Simulation summary

crystal; system; theory; remark; log10 of the prefactor of the reaction from the adsorbed state in s⁻¹ at 250 °C; log10 of the forward rate constant from the adsorbed state (s⁻¹) at 250 °C
bare Ru(0001); "reaction HfCl4 → HfCl3* + Cl* at a full inhibitor layer of hexanethiol (bound by HexSH → C6H13S* + ½ H2; 5.7 per nm²), less one molecule per cell,, 1.57 nm² cell, gas at 10 Pa"; transition-state theory on r2SCAN+rVV10; "not checked against measurements; from a constrained structure, not a true saddle; the inhibitors move aside, over an unknown barrier; the top may be a constrained point on the way into the layer; with estimated vibrations"; 12.1; 0.9